First-principles data

Q: What does PBEsol give for the (001) facet of ZrAuAl2 [Cmcm] (13.4 Å thin film)?
A: The work function φ is 4.25 eV.

Q: What does r2SCAN give for SmNi4Sn2 [I4/mcm]?
A: The density of states within about 0.4 eV of the Fermi energy is 1.049 states/eV per atom, the spin polarization P close to the Fermi level is 36.13 % and the maximum site-projected spin moment is 5.533 Bohr magnetons.